Simulation summary

crystal  symmetry  functional  remark  result
SnPb2S2Se  P3m1, trigonal  DFT (PBE)  -  softest optical mode frequency at q = 0 (negative if unstable) 10.88 cm-1
InScN2  C2/m, monoclinic  DFT-LDA  -  softest optical mode frequency at q = 0 (negative if unstable) 115.5 cm-1; average ε∞ 9.072
NbTaP2  P-6m2, hexagonal  DFT (PBE)  -  softest optical mode frequency at q = 0 (negative if unstable) 183.0 cm-1
In3NPAs  Imm2, orthorhombic  SevenNet-0 (machine-learned potential)  -  softest optical mode frequency at q = 0 (negative if unstable) 39.20 cm-1
WPtPd  Imm2  MACE-MPA-0 (machine-learned potential)  -  softest optical mode frequency at q = 0 (negative if unstable) 104.7 cm-1
ZrAsBr  P3m1, trigonal  PBE+D3(BJ)  -  softest optical mode frequency at q = 0 (negative if unstable) 95.27 cm-1; average ε∞ 11.93; isotropically averaged refractive index n(λ → ∞) 3.454
CuAgSrSi  R3m, rhombohedral  PET-MAD-S 1.6 (machine-learned potential)  -  softest optical mode frequency at q = 0 (negative if unstable) 94.67 cm-1
InZnScO4  R3m, rhombohedral  SevenNet-0 (machine-learned potential)  -  softest optical mode frequency at q = 0 (negative if unstable) 77.57 cm-1
AlCu2Au  Pmmm, orthorhombic  vdW-DF2  doubtful: it relaxed to a cell whose proportions differ from the given one's by over 8%  softest optical mode frequency at q = 0 (negative if unstable) 106.3 cm-1
Al2CuRu  P4/mmm, tetragonal  DFT (PBE)  -  softest optical mode frequency at q = 0 (negative if unstable) 135.6 cm-1
NiPt2Ti3Ge3  I-4m2, tetragonal  MACE-MPA-0 (machine-learned potential)  -  softest optical mode frequency at q = 0 (negative if unstable) 81.18 cm-1
VCr3B3C  Amm2  PET-OMat-S (machine-learned potential)  -  softest optical mode frequency at q = 0 (negative if unstable) 215.9 cm-1